amorphous In-Ga oxide (In:Ga = 3:1), O atom (bonded to 4 In; 3.15 Å from the defect) at an O vacancy holding two H (charge +2; as one H on metal and a hydroxyl; the missing O was bonded to 3 In and 1 Ga; nearest metals In at 2.1 Å, Ga at 2.2 Å, In at 2.2 Å, In at 2.5 Å and In at 3.4 Å)
functional: LAK on r2SCAN geometries
remark: such values missed their lab check; a learned potential made the glass; the sign means little, as η is near 1
NQCC C_Q for ¹⁷O: 2.21 MHz